Calculated properties

At the PBEsol level, TiTa2Nb2 (C2/m, #12) shows a G of 43 GPa and a Young's modulus (Y) of 119 GPa.

At the r²SCAN level, Pr2Ir3Si5 (Ibam, #72) shows a G of 82 GPa and a Young's modulus (Y) of 212 GPa.

According to r2SCAN+rVV10, skutterudite Sn3Ir2Te3 has a G of 59 GPa and a Young's modulus (Y) of 147 GPa.

At the r²SCAN level, CaScAlSiO6 (P21/c) shows a G of 66 GPa and a Young's modulus (Y) of 167 GPa.

At the r²SCAN level, Y3ThP4 (Cmmm, #65) shows a G of 64 GPa and a Young's modulus (Y) of 158 GPa.

According to r2SCAN+rVV10, MoIn4 (Im-3m, #229) has a G of 55 GPa and a Young's modulus (Y) of 134 GPa.

At the r2SCAN+rVV10 level, LiCuAl2Te4 (I-4) shows a G of 20 GPa and a Young's modulus (Y) of 52 GPa.

At the r²SCAN level, Ba4UN4 (C2, #5) shows a G of 22 GPa and a Young's modulus (Y) of 56 GPa.

At the r2SCAN+rVV10 level, LiAgHgI4 (I-4, #82) shows a G of 6 GPa and a Young's modulus (Y) of 15 GPa.

According to r²SCAN, CaMnSe2 (R-3m) has a G of 34 GPa and a Young's modulus (Y) of 86 GPa.

According to r²SCAN, Ca2Cu3Ga6 (R-3c, #167) has a G of 35 GPa and a Young's modulus (Y) of 90 GPa.

In experiments on SiC (P63mc), the Young's modulus is 480 GPa (4H, single crystal, 298 K, p-type layer, doubly-clamped beams, resonant beam frequency). In experiments on SiC (phase not stated), the shear modulus is 174 GPa. At the r²SCAN level, 4H-SiC (P63mc) shows a G of 204 GPa and a Young's modulus (Y) of 472 GPa.

In the lab, NiAl3 (Pnma) shows a Young's modulus of 143 GPa. At the r²SCAN level, NiAl3 (Pnma, #62) shows a G of 74 GPa and a Young's modulus (Y) of 185 GPa.

At the r²SCAN level, Zr2V3Fe (R-3m, #166) shows a G of 48 GPa and a Young's modulus (Y) of 126 GPa.

At the PBEsol level, Ti4GeN2 (Cmcm, #63) shows a G of 114 GPa and a Young's modulus (Y) of 288 GPa.

At the r²SCAN level, Gd3CdAlS7 (P6_3, #173) shows a G of 33 GPa and a Young's modulus (Y) of 85 GPa.

According to r2SCAN+rVV10, Mg(ClO4)2 (P2_1/c, #14) has a G of 24 GPa and a Young's modulus (Y) of 60 GPa.

At the r2SCAN+rVV10 level, SrSCl (Immm, #71) shows a G of 15 GPa and a Young's modulus (Y) of 38 GPa.

At the r2SCAN+rVV10 level, orthorhombic LiInS2 shows a G of 17 GPa and a Young's modulus (Y) of 46 GPa.

According to r²SCAN, SrAlGeF (P3m1, #156) has a G of 39 GPa and a Young's modulus (Y) of 96 GPa.

According to r²SCAN, AgOF (P-1, #2) has a G of 5 GPa and a Young's modulus (Y) of 15 GPa.

According to r²SCAN, InAlO3 (R-3, #148) has a G of 98 GPa and a Young's modulus (Y) of 254 GPa.

At the r²SCAN level, GaVO4 (Cmcm) shows a G of 64 GPa and a Young's modulus (Y) of 160 GPa.

At the r²SCAN level, Zn2Ge2AsP3 (C2, #5) shows a G of 52 GPa and a Young's modulus (Y) of 129 GPa.